According to PBEsol, 4H-silicon carbide (initialized in form 1 of P63mc) has a calculated direct band gap of 3.234 eV. Measurements on SiC (cubic, F-43m) find a smallest direct gap of 6.0 eV (300 K).
At the PBE level, sodium lanthanum titanate (Amm2, no. 38) (+1.2% isotropic strain within the (010) plane) shows a calculated E_gap of 1.89 eV.
According to HSE06@PBE, germanium nitride (I-43d, no. 220) has a calculated E_gap of 2.84 eV.
According to PBE+D3(BJ), gold(I) bromide (P4_2/ncm, no. 138) (+2.4% biaxial strain in (001), no Poisson relaxation) has a hole effective mass (harmonic mean over directions) of 0.692 m_e, a strain energy of 3.723 meV atom⁻¹ and an average in-plane stress (σ_xx + σ_yy)/2 (tensile > 0) of 0.871 GPa.